We ran HSE on a Si dangling bond (backed by two Si and one Ge) near the interface of nitrided SiO2 on Si0.75Ge0.25(110) strained to Si (0.6 Å into the Si0.75Ge0.25 from interface 1, total charge 0, reaction: Si• + H2 → Si-H + H) (remark: one path at one site in one model; the released atom ends up bonded, not free; an end point may not be fully relaxed; the path dips below its end; this method missed its lab check) and found that its ΔE = E_final − E_initial is 0.32 eV.
We ran HSE on interstitial Sn in monoclinic HfO2 [P21/c] (in the lowest form on its migration path) (remark: a rival form or path lies close; not checked against measurements) and found that its relaxation volume in charge state +4 with the Fermi level at the valence band maximum is 15.7 Å3 and its Ω_rel for q = +4 with EF at the conduction-band minimum is 15.9 Å3.
When a Cl atom (bonded to Ti of the surface) of reacted SiMe3Cl (split into C3H9Si (on O) and Cl (on Ti)) on pristine (101) facet of anatase TiO2 (coverage 0.86 per nm²) is calculated with HSE06 ΔSCF on r²SCAN+rVV10 geometries (remark: its lab check passed, but had no case like this; other products may be lower), the Cl 2p3/2 core-electron binding energy (CEBE) from the adsorbate-free substrate's vacuum level on a scale anchored to one measured line is 203.20 eV.
We ran HSE06-D3(BJ)//r²SCAN+rVV10 on the reaction MoO2Br2 → MoO2Br* + Br* (with one of the surface's OH pulled off it and onto the Mo) on Cu2O(100) with 5.6 bridging OH per nm² (a model of copper's native oxide) (1.43 nm² cell) (remark: not checked against measurements) and found that its ΔE, separated reactants → adsorbed products is -2.13 eV.
When the gas-phase reaction AlH2(NEt2) → AlH2(NHEt) + C2H4 is calculated with CCSD(T)//PBE0-D3(BJ) (remark: not checked against measurements), the reaction enthalpy at 298 K is 68.1 kJ/mol.
When gaseous 2-C5F8 (name: octafluoro-2-pentyne) is calculated with ωB97X-D3(BJ), the partial charge per F atom (Hirshfeld) is -0.07 e, the lowest Hirshfeld partial charge on any C atom is -0.04 e and the most positive carbon Hirshfeld atomic charge is 0.26 e.
We ran RPBE-D3//r²SCAN+rVV10 on O3 on 4H-SiC(0001) terminated by one OH group per surface Si atom (coverage 1.02 per nm², intact) (remark: not checked against measurements; the gap nearly closes, so it's sensitive to the cell and method; an idealized termination) and found that its energy of adsorption, negative when adsorption is favorable is -0.16 eV.
We ran HSE06 ΔSCF on r²SCAN geometries on the Ge_Zr–v_O pair in monoclinic ZrO2 [P2_1/c] (charge 0, on the O site with 3 Zr at 2.05 to 2.16 Å, atom: Zr with 6 O at 2.02 to 2.17 Å, 2.2 Å from the defect) (remark: such values missed their lab check, which had only other elements) and found that its Zr 3d core-level shift relative to the perfect crystal is 0.26 eV.
When the gas-phase reaction e + SnF2Cl → SnFCl + F⁺ + 2e is calculated with ωB97M-V//ωB97X-D3(BJ) (remark: not checked against measurements), the Eth (thermochemical, 0 K) is 20.17 eV.
We ran r²SCAN + transition-state theory with a kT/h prefactor on oxygen vacancy near the a-HfO2/a-SiO2 interface (2.0 Å into the amorphous HfO2 from interface 1, total charge +1, reaction: H in the O vacancy → the vacancy + H on a nearby anion) (remark: one path at one site in one model; not checked against measurements) and found that its lg(kf/s⁻¹), ZPE-corrected, at 125 °C is -22.9 and its lg(kf/s⁻¹), ZPE-corrected, at 400 °C is -8.0.
When an O atom (bonded to 3 In and 1 Zn; 2.66 Å from the defect) at an O vacancy (charge +2; the missing O was bonded to 2 In and 1 Zn; nearest metals In at 2.2 Å, Zn at 2.4 Å, In at 2.4 Å, In at 3.1 Å and Zn at 3.2 Å) in amorphous In-Ga-Zn oxide (In:Ga:Zn = 2:1:1) is calculated with HSE06 on r²SCAN geometries (remark: such values missed their lab check; a learned potential made the glass), the ¹⁷O QCC (C_Q) is -3.19 MHz.
When gaseous SnCl3(OEt) (name: trichloro(ethoxo)tin) is calculated with ωB97X-D3(BJ), the shortest centre–ligand Sn–Cl bond distance is 2.275 Å, the longest center-to-ligand Sn–Cl distance is 2.285 Å, the Sn–O distance is 1.924 Å, the smallest ∠(Cl–Sn–Cl) is 108 °, the largest ∠Cl–Sn–Cl is 110 ° and the narrowest Cl–Sn–O angle is 107 °.
When the gas-phase dissociative ionization e⁻ + RuEt(CO) → Ru(CO)⁺ + C2H5 + 2 e⁻ is calculated with PBE0-D3(BJ)//ωB97X-D3(BJ) (remark: not checked against measurements), the Eth (thermochemical, 0 K) is 9.97 eV.
We ran PBEsol ΔSCF on r²SCAN+rVV10 geometries on a surface N atom (bonded to 4 Al; 0.1 Å below the adsorbate-free surface's top heavy atom) beside reacted NF3 (split into N (on N) and 3 × F (on Al)) on bare, unpassivated (10-10) AlN (coverage 1.08 per nm²) (remark: its lab check passed, but had no case like this; other products may be lower) and found that its N 1s core-electron binding energy (CEBE) from the adsorbate-free substrate's vacuum level on a scale anchored to one measured line is 401.02 eV and its N 1s CLS relative to the substrate component is -0.34 eV.
We ran PBEsol (partly with r²SCAN force constants) + T-matrix and Boltzmann transport on the O_P defect in cubic AlP (charge -1, O relaxed off the site, no free-carrier scattering, 1e20 defects/cm³, 300 K, relaxation-time approximation) (remark: the same calculation in r2SCAN missed its lab check on dopants that give free carriers; the defect's scattering is probably a little low) and found that its phonon frequency at 50% cumulative lattice thermal conductivity is 1.9 THz and its MFP below which phonons contribute 50% of the lattice thermal conductivity is 370 nm.
We ran harmonic transition-state theory on RPBE//rev-vdW-DF2 on scission of surface-bound Al(CH3)2I into surface-bound Al(CH3)I and CH3 on Mo(111) and found that its log10 of the forward rate coefficient in s⁻¹ at 200 °C is 6.5, its log10 of the forward rate coefficient in s⁻¹ at 300 °C is 7.6, its log10 of the forward rate coefficient in s⁻¹ at 400 °C is 8.3, its log10 of the backward rate constant in site⁻¹ s⁻¹ at 300 °C and unit coverages is 8.0 and its common logarithm of the reaction probability per molecule striking the surface from the gas at 300 °C is 0.0.